bare bixbyite In2O3(111), surface In atom (bonded to 5 O, and to N of the adsorbate; 0.7 Å below the adsorbate-free surface's top heavy atom; one of 2 alike) beside the adsorbed product of the step SiMe3(NMe2) → SiMe3* + NMe2*, coverage 0.56 per nm²; PBEsol ΔSCF on r2SCAN+rVV10 geometries (remark: its lab check passed, but had no case like this; the product may have lower forms); In 3d5/2 binding energy shift relative to the substrate peak -0.26 eV
clean (110)-oriented InP surface, surface In atom (bonded to 2 P, and to 2 O of the adsorbate; 0.2 Å below the adsorbate-free surface's top heavy atom) beside reacted O3 (split into 3 × O (on In and P)), coverage 0.68 × 10¹⁴ cm⁻²; PBEsol ΔSCF on r2SCAN+rVV10 geometries (remark: its lab check passed, but had no case like this; other products may be lower); In 3d5/2 binding energy shift relative to the substrate peak 0.35 eV
pristine surface of amorphous InGaZnO$_4$, surface In atom (bonded to 4 O, and to F of the adsorbate; 4.1 Å below the adsorbate-free surface's top heavy atom) beside reacted HF (split into F (on In and Zn) and H (on O)), coverage 0.86 × 10¹⁴ cm⁻²; PBEsol ΔSCF on r2SCAN+rVV10 geometries (remark: its lab check passed, but had no case like this; one small patch, and a learned potential made the glass; other products may be lower); In 3d5/2 binding energy shift relative to the substrate peak 0.33 eV
α-cristobalite SiO$_2$ (101) with silanol number α$_{OH}$ = 4.9 nm⁻² (single silanols), In atom (in CH4InO; bonded to O and C, and to 2 O of the surface) of the adsorbed product of the step O-InMe2* + H2O → O-InMe(OH)* + CH4 (earlier: InMe3 binds at O-H and loses Me as CH4), coverage 0.61 × 10¹⁴ cm⁻²; PBEsol ΔSCF on r2SCAN+rVV10 geometries (remark: not checked against measurements; the product may have lower forms); ΔBE(In 3d5/2) vs. In bonded to 3 C in InMe3(g) 0.52 eV
clean (110) surface of molybdenum, In atom (bonded to 4 Mo of the surface) of reacted InCl3 (split into In (on Mo) and 3 × Cl (on Mo)), coverage 0.89 × 10¹⁴ cm⁻²; PBEsol ΔSCF on r2SCAN+rVV10 geometries (remark: not checked against measurements; other products may be lower); ΔBE(In 3d5/2) vs. In bonded to 3 Cl in gas-phase InCl$_3$, after adding the work function Φ of the adsorbate-free surface -5.08 eV
bare (100)-oriented silicon surface with asymmetric dimers in a primitive (2×2) pattern, In atom (bonded to 3 C, and to Si of the surface) of intact adsorbed InMe3, coverage 0.85 × 10¹⁴ cm⁻²; PBEsol ΔSCF on r2SCAN+rVV10 geometries (remark: not checked against measurements; at best metastable, as a reacted form is lower); ΔBE(In 3d5/2) vs. In bonded to 3 C in InMe3(g) -2.74 eV
a-HfO$_2$ functionalized with OH at 6.7 groups/nm², In atom (bonded to 3 C, and to O of the surface) of intact adsorbed InMe3, coverage 0.84 × 10¹⁴ cm⁻²; r2SCAN ΔSCF on r2SCAN+rVV10 geometries (remark: not checked against measurements; one small patch, and a learned potential made the glass); ΔBE(In 3d5/2) vs. In bonded to 3 C in InMe3(g) -2.53 eV; initial-state part of the In 3d5/2 shift (relative to In bonded to 3 C in gaseous InMe3) -1.27 eV; final-state (screening) part of the In 3d5/2 shift (relative to In bonded to 3 C in gaseous InMe3) -1.26 eV
gaseous (3-dimethylaminopropyl)dimethylindium (InMe2(dmp)), In atom (bonded to 3 C and N), isolated molecule; r2SCAN ΔSCF on r2SCAN+rVV10 geometries (remark: its lab check passed, but lacked some of these elements); ΔBE(In 3d5/2) vs. In bonded to 3 C in InMe3(g) -1.33 eV; initial-state part of the In 3d5/2 shift (relative to In bonded to 3 C in gaseous InMe3) -0.98 eV; final-state (screening) part of the In 3d5/2 shift (relative to In bonded to 3 C in gaseous InMe3) -0.35 eV
gaseous tris(dimethylamido)indium (In(NMe2)3), In atom (bonded to 3 N), molecule in vacuo; HSE06 ΔSCF on r2SCAN+rVV10 geometries (remark: its lab check passed, but lacked some of these elements); ΔBE(In 3d5/2) vs. In bonded to 3 C in InMe3(g) -0.28 eV
amorphous Al$_2$O$_3$ with 7.2 F atoms/nm², In atom (bonded to 3 C, and to F of the surface) of intact adsorbed InMe3, coverage 0.90 × 10¹⁴ cm⁻²; PBEsol ΔSCF on r2SCAN+rVV10 geometries (remark: not checked against measurements; one small patch, and a learned potential made the glass; the surface is metastable, as it has a lower form; at best metastable, as a reacted form is lower; a bond of the surface opens); ΔBE(In 3d5/2) vs. In bonded to 3 C in InMe3(g) 1.45 eV
clean (110)-oriented RuAl surface, In atom (in ClIn; bonded to Cl, and to 2 Ru of the surface) of reacted InCl3 (split into ClIn (on Ru) and 2 × Cl (on Al and Ru)), coverage 1.00 × 10¹⁴ cm⁻²; RPBE ΔSCF on r2SCAN+rVV10 geometries (remark: not checked against measurements; other products may be lower); ΔBE(In 3d5/2) vs. In bonded to 3 Cl in gas-phase InCl$_3$, after adding the work function Φ of the adsorbate-free surface -4.64 eV
bare (100)-oriented germanium surface with asymmetric dimers in a primitive (2×2) pattern, In atom (in C2H6In; bonded to 2 C, and to Ge of the surface) of reacted InMe3 (split into C2H6In (on Ge) and CH3 (on Ge)), coverage 0.78 × 10¹⁴ cm⁻²; HSE06 ΔSCF on r2SCAN+rVV10 geometries (remark: not checked against measurements; other products may be lower); ΔBE(In 3d5/2) vs. In bonded to 3 C in InMe3(g) -1.24 eV
clean (111) surface of copper, In atom (in ClIn; bonded to Cl, and to 3 Cu of the surface) of reacted InCl3 (split into ClIn (on Cu) and 2 × Cl (on Cu)), coverage 1.14 × 10¹⁴ cm⁻²; r2SCAN ΔSCF on r2SCAN+rVV10 geometries (remark: not checked against measurements; other products may be lower); ΔBE(In 3d5/2) vs. In bonded to 3 Cl in gas-phase InCl$_3$, after adding the work function Φ of the adsorbate-free surface -4.14 eV; indium 3d5/2 chemical shift (initial-state part, relative to indium bonded to 3 Cl in InCl$_3$ vapour, after adding the work function of the surface without adsorbates) -0.89 eV; screening contribution ΔE$_{scr}$ to the In 3d5/2 XPS shift from In with 3 Cl nearest neighbours in InCl$_3$ vapour, after adding the surface's pre-adsorption work function -3.25 eV
clean (0001) surface of ruthenium, In atom (in ClIn; bonded to Cl, and to 3 Ru of the surface) of reacted InCl3 (split into ClIn (on Ru) and 2 × Cl (on Ru)), coverage 0.99 × 10¹⁴ cm⁻²; PBEsol ΔSCF on r2SCAN+rVV10 geometries (remark: not checked against measurements; other products may be lower); ΔBE(In 3d5/2) vs. In bonded to 3 Cl in gas-phase InCl$_3$, after adding the work function Φ of the adsorbate-free surface -4.03 eV
clean cubic TaN(100) in a distorted geometry, In atom (in CH3In; bonded to C, and to Ta of the surface) of reacted InMe3 (split into CH3In (on Ta) and 2 × CH3 (on Ta)), coverage 0.65 × 10¹⁴ cm⁻²; RPBE ΔSCF on r2SCAN+rVV10 geometries (remark: not checked against measurements; the thin slab distorts; the surface is metastable, as it has a lower form; the slab is probably too thin, so it may be 0.4 eV off; other products may be lower); core-level In 3d5/2 binding-energy shift (relative to In bonded to 3 C in gaseous InMe3, after adding the adsorbate-free surface's work function) -2.16 eV
clean (100)-oriented MgO surface, In atom (bonded to 3 C, and to O of the surface) of intact adsorbed InMe3, coverage 0.71 × 10¹⁴ cm⁻²; HSE06 ΔSCF on r2SCAN+rVV10 geometries (remark: not checked against measurements); ΔBE(In 3d5/2) vs. In bonded to 3 C in InMe3(g) -2.06 eV